Computed values

DFT (PBEsol) run on isolated Cu adatom at an Si-alloyed B-type step edge on Cu(111) (Si in alternate edge sites) (remark: the same calculation in r2SCAN+rVV10 missed its lab check on metal adatoms; the added element's arrangement is assumed) finished: adsorption energy of the adatom attached to the step from the lower terrace, free-atom reference (negative = bound) = -3.765 eV
RPBE run on single Ru adatom at a B step (with a triangular microfacet) of Ru(0001), with Mg in every third edge site (remark: the same calculation in r2SCAN+rVV10 missed its lab check on metal adatoms; the adatom is metastable, as it's lower once it enters or rearranges the surface; functionals disagree on its spin; the added element's arrangement is assumed) finished: adsorption energy of the adatom attached to the step from the lower terrace, free-atom reference (negative = bound) = -5.188 eV
r2SCAN+rVV10 run on a single Rh adatom at a B step (with a triangular microfacet), with Ti in every second site of its edge, of Rh(111) (remark: this method missed its lab check on metal adatoms; the adatom is metastable, as it's lower once it enters or rearranges the surface; the slab's magnetism may be an artefact; the added element's arrangement is assumed) finished: adsorption energy of the adatom attached to the step from the lower terrace, free-atom reference (negative = bound) = -5.297 eV
DFT (PBEsol) run on lone Al adatom at a step of Mo(110) whose edge runs along a close-packed row (remark: the same calculation in r2SCAN+rVV10 missed its lab check on metal adatoms) finished: adsorption energy of the adatom attached to the step from the lower terrace, free-atom reference (negative = bound) = -5.025 eV
DFT (PBEsol) run on isolated Ir adatom at an Cu-alloyed B-type step edge on Ir(111) (Cu in alternate edge sites) (remark: the same calculation in r2SCAN+rVV10 missed its lab check on metal adatoms; the adatom is metastable, as it's lower once it enters or rearranges the surface; the added element's arrangement is assumed) finished: adsorption energy of the adatom attached to the step from the lower terrace, free-atom reference (negative = bound) = -7.199 eV
RPBE run on Ag/Co(0001) (single adatom, B step, triangular microfacet) (remark: the same calculation in r2SCAN+rVV10 missed its lab check on metal adatoms) finished: adsorption energy of the adatom attached to the step from the lower terrace, free-atom reference (negative = bound) = -2.217 eV
RPBE run on lone Pt adatom at a B-type step edge on the Pt(111) surface (remark: the same calculation in r2SCAN+rVV10 missed its lab check on metal adatoms; the program warned about an electronic state) finished: adsorption energy of the adatom attached to the step from the lower terrace, free-atom reference (negative = bound) = -4.355 eV